InGaZnO₄ in a low-density amorphous state at 4.75 g/cm³, Zn atom (neighbours O at 1.96, 2.01, 2.02 and 2.03 Å; nearest metal Zn at 2.80 Å; 5.07 Å from the defect) at an O vacancy holding one H (charge 0; as H on metal; the missing O was bonded to 1 In, 1 Ga and 1 Zn; nearest metals In at 1.8 Å, Zn at 2.0 Å, Ga at 2.3 Å, In at 3.7 Å and Zn at 4.1 Å) by HSE06 on r²SCAN geometries (remark: a learned potential made the glass; this form is never the stable one in HSE06) -> s contribution to the local spin moment in the PAW sphere 0.002 electrons, p-electron spin moment of the atom within its PAW sphere 0.002 electrons, on-site d spin population (PAW sphere) 0.002 electrons
amorphous 1:3:2 indium-gallium-zinc oxide, Ga atom (neighbours O at 1.82, 1.84 and 1.89 Å; nearest metal Ga at 2.88 Å; 1.65 Å from the defect) with the most spin in its sphere at an O vacancy (charge +1; the missing O was bonded to 1 In and 3 Ga; nearest metals Ga at 1.6 Å, Ga at 1.8 Å, Ga at 2.3 Å, In at 2.4 Å and Ga at 3.2 Å) by DFT-r2SCAN (remark: a learned potential made the glass; this form is never the stable one in HSE06) -> s contribution to the local spin moment in the PAW sphere 0.036 electrons, p-electron spin moment of the atom within its PAW sphere 0.064 electrons, on-site d spin population (PAW sphere) 0.019 electrons
non-crystalline Ga-Zn oxide of metal composition Ga:Zn = 1:1, O atom (neighbours Ga at 1.83 Å (which has 3 O), Ga at 1.86 Å (4 O), Zn at 1.94 Å (4 O); 5.49 Å from the defect) at an O vacancy holding one H (charge 0; as H on metal; the missing O was bonded to 3 Ga; nearest metals Ga at 1.8 Å, Ga at 1.9 Å, Ga at 2.3 Å, Zn at 3.1 Å and Zn at 3.2 Å) by DFT-r2SCAN (remark: a learned potential made the glass; this form is never the stable one in HSE06) -> s contribution to the local spin moment in the PAW sphere 0.005 electrons, p-electron spin moment of the atom within its PAW sphere 0.091 electrons
amorphous In-Zn oxide (In:Zn = 1:2), In atom (neighbours O at 2.04, 2.11, 2.16 and 2.29 Å; nearest metal Zn at 2.83 Å; 2.13 Å from the defect) with the most spin in its sphere at an O vacancy (charge +1; the missing O was bonded to 4 In; nearest metals In at 1.9 Å, In at 2.1 Å, In at 2.5 Å, Zn at 2.9 Å and In at 2.9 Å) by LAK on r²SCAN geometries (remark: a learned potential made the glass; it may ionize in a larger cell; this form is never the stable one in HSE06) -> s contribution to the local spin moment in the PAW sphere 0.066 electrons, p-electron spin moment of the atom within its PAW sphere 0.057 electrons, on-site d spin population (PAW sphere) 0.007 electrons
a-Ga₂O₃, Ga atom (neighbours O at 1.82, 1.91 and 1.92 Å; nearest metal Ga at 2.84 Å; 2.06 Å from the defect) with the most spin in its sphere at interstitial H (charge 0; as a hydroxyl; nearest metals Ga at 2.1 Å, Ga at 2.4 Å, Ga at 2.6 Å, Ga at 2.9 Å and Ga at 3.4 Å) by HSE06 on r²SCAN geometries (remark: a learned potential made the glass; this form is never the stable one in HSE06) -> s contribution to the local spin moment in the PAW sphere 0.150 electrons, p-electron spin moment of the atom within its PAW sphere 0.131 electrons, on-site d spin population (PAW sphere) 0.018 electrons